Computed values

We ran DFT-PBEsol on Pr-doped polar orthorhombic ZrO2 (Pca2₁) with Pr on 6.25% of cation sites and charge-compensating vacancies on 1.56% of O sites (fully relaxed, one Zr30Pr2O63 special quasirandom structure (SQS), single-domain, x_1 along the long axis and x_3 along P, with P referenced to fluorite) (remark: not checked against measurements) and found that its elastic constant C44 is 76 GPa, its elastic constant C55 is 72 GPa and its elastic constant C66 is 103 GPa.
When the O-site F dopant in amorphous InGaZnO (In/Ga/Zn = 4/2/3) (where the host O had bonds of 1.94 Å to Zn and 2.12, 2.24 and 2.28 Å to In, Fermi level at the bottom of the conduction band, with respect to 1/2 F2 and 1/2 O2) is calculated with DD-PBE0 (remark: a learned potential made the glass; not checked against measurements; one site in one model), the defect formation energy E^f[X^q] for q = +1 is -0.74 eV and the defect formation energy E^f[X^q] for q = -1 is -0.55 eV.
We ran r2SCAN on HSE06 geometries on As on Si's site next to O on C's site in 4H-SiC [P63mc] (4H polytype, charge +2, spin 1/2, on the hexagonal site of C and the quasi-cubic site of Si, about Cs symmetry, nucleus: C with 4 Si at 1.86 to 1.90 Å, 4.62 Å from the atom with the most spin, mean of 2 alike) and found that its Voronoi spin population of the atom is 0.019 electrons.
We ran optB88-vdW//rev-vdW-DF2 on the reaction TiCp2* → Ti(cyclo[CCHCHCHCH])(Cp)* + H* on Si-terminated C54-TiSi2(111) (remark: the same calculation in rev-vdW-DF2 missed its lab check) and found that its activation barrier relative to the adsorbed reactant is 0.60 eV.
We ran scalar-relativistic r2SCAN on an isolated pair of neutral Sc and Ru atoms (lowest electronic state found, spin-unrestricted) and found that its spin-squared expectation value ⟨S²⟩ at 0.25 Å is 0.77, its spin-squared expectation value ⟨S²⟩ at 0.3 Å is 0.77, its spin-squared expectation value ⟨S²⟩ at 0.35 Å is 3.76, its spin-squared expectation value ⟨S²⟩ at 0.4 Å is 3.76, its spin-squared expectation value ⟨S²⟩ at 0.45 Å is 0.75 and its spin-squared expectation value ⟨S²⟩ at 0.5 Å is 0.75.
When ε-Au3In (axes labelled so that a is shorter than b) is calculated with r2SCAN + SOC + Boltzmann transport (remark: the same calculation in r2SCAN missed its lab check), the phonon-limited electrical resistivity along a at 295 K is 11.5 micro-ohm cm, the ρ_ph along the b axis at 295 K is 15.8 micro-ohm cm, the electron-phonon resistivity at 295 K along [001] is 15.8 micro-ohm cm and the orientationally averaged phonon-limited resistivity at 295 K is 14.1 micro-ohm cm.
We ran r2SCAN+rVV10//rev-vdW-DF2 on decomposition of adsorbed CH3CH to adsorbed CH3 and adsorbed CH on the Ir(111) surface (remark: the same calculation in rev-vdW-DF2 missed its lab check) and found that its activation barrier relative to the adsorbed reactant is 0.87 eV.
We ran r2SCAN ΔSCF on HSE06 geometries on an O atom (bonded to 2 Si at 1.60 to 1.66 Å with an angle of 158°; 3.2 Å from the defect's centre; 0.7 Å into the amorphous SiO2 from the interface) at a Si dangling bond (backed by three Si, a centre of the Pb family) (charge -1; 0.4 Å into the Si from the interface) in a stack of nitrided SiO2 on Si(110) (remark: atoms' shifts narrowly missed their lab check; one small model of the interface) and found that its O 1s binding energy shift relative to the average inside the defect-free amorphous SiO2 is -1.45 eV.
When Mg_3/α-Al2O3(0001) (clean surface) (no reaction with the surface) is calculated with rev-vdW-DF2 (remark: the same calculation in r2SCAN+rVV10 missed its lab check), the energy of the heaped or upright form less the flat-lying form is 1.01 eV.
When gaseous BMeBr (name: bromo(methyl)boron) is calculated with ωB97X-D3(BJ), the interatomic distance d(B-C) is 1.551 Å, the interatomic distance d(B-Br) is 1.892 Å and the Br–B–C angle is 125 deg.
We ran LAK on r2SCAN geometries on an O atom (bonded to 2 Ga and 1 Zn; 3.11 Å from the defect) at interstitial H (charge -1; as H on metal; nearest metals Zn at 1.6 Å, Zn at 1.8 Å, In at 2.9 Å, Zn at 3.0 Å and In at 3.3 Å) in amorphous multicomponent oxide with In, Ga and Zn cations in a mole ratio of 1:1:4 (remark: such values missed their lab check; a learned potential made the glass; usually not the lowest form at this charge) and found that its electric quadrupole coupling constant C_Q of the O-17 nucleus is 4.54 MHz.
When benzene adsorbed on bare Mo(110) (coverage 0.89 per nm², intact) is calculated with r2SCAN+rVV10 (remark: this method missed its lab check), the adsorption energy E_ads (negative = exothermic) is -2.80 eV.
We ran DFT-r2SCAN on an O atom (bonded to 1 In and 2 Ga; 2.79 Å from the defect) at an O vacancy holding two H (charge +2; as one H on metal and a hydroxyl; the missing O was bonded to 1 In, 1 Ga and 2 Zn; nearest metals Ga at 1.8 Å, In at 2.1 Å, Zn at 2.4 Å, Zn at 2.5 Å and In at 3.5 Å) in a-InGaZnO4 cooled at a rate of 270 × 10¹² K/s (remark: not checked against measurements; a learned potential made the glass; without the cell's charged background, about 0.2 eV higher per unit of positive charge; with the core hole its sign may differ) and found that its ΔE_B(O 1s, initial state) with respect to the pristine-film O average is 0.90 eV and its initial-state O 1s core-level shift (CLS) from the same atom's binding energy in the pristine structure is 0.29 eV.
We ran ωB97X-D3(BJ) on the first-order saddle point along the gas-phase silylation pathway from PtCl2(CO)2 + SiH4 to Pt(SiH3)Cl(CO)2 + HCl (step 2 of 2 on the singlet surface) and found that its Pt–Cl separation for the bond that undergoes scission in the reaction is 2.51 Å, its platinum-chlorine bond order from Mayer analysis for the bond that the reaction breaks is 0.42, its H–Si separation for the bond that undergoes scission in the reaction is 3.26 Å, its hydrogen-silicon bond order from Mayer analysis for the bond that the reaction breaks is 0.00, its Pt–Si separation for the bond created by the reaction is 2.36 Å and its Mayer bond order (MBO) of the Pt–Si bond created during the reaction is 0.82.
When the O-site F dopant in amorphous InGaZnO (In/Ga/Zn = 2/1/3) (charge -1, as a fluoride ion, with two electrons trapped near it, with F bonded to In at 2.11 Å, In at 2.49 Å) is calculated with DFT-r2SCAN (remark: a learned potential made the glass; in a larger cell the conduction band may take its electrons), the highest harmonic LVM wavenumber of the defect in a rigid host is 359 1/cm and the q_Bader of that F is -0.80 e.
We ran DFT-r2SCAN on interstitial Rh in monoclinic HfO2 [P21/c] (net spin 0 μB at charge +1 and 1 μB at charge 0) (remark: one charge is never the lowest (negative U); the host also self-traps holes; from an extrapolated curve; such barriers missed their lab check, and real ones can be far lower) and found that its Marcus hole-capture barrier, q = 0 is 0.80 eV.